Calculated properties

1. Ag3La2GaO6 (C2/m): DFT-HSE06 mean Ga–neighbor distance (6 nearest neighbors) 2.041 Å, mean La–neighbor distance (6 nearest neighbors) 2.424 Å
2. Ag2Ga2GeO6 (C2/m): DFT-r2SCAN mean Ga–neighbor distance (6 nearest neighbors) 1.997 Å
3. InGaAl4P2As4 (C2/m): DFT-PBEsol mean Ga–neighbor distance (6 nearest neighbors) 2.653 Å, mean In–neighbor distance (6 nearest neighbors) 2.765 Å
4. BaInGaO4 (Imma): DFT-r2SCAN mean Ga–neighbor distance (6 nearest neighbors) 2.064 Å
5. Cs2AlGaC4O12 (P-1): DFT-HSE06 mean Ga–neighbor distance (6 nearest neighbors) 1.973 Å